Computed values

formula  space group  functional  remark  formation energy [eV/atom]
Ag2MnSiSe4  I-4, #82  r2SCAN meta-GGA  -  -0.50
Rb2NaZnF6  Fm-3m, #225  DFT-LDA  doubtful: it includes the strain energy of another functional's geometry  -2.61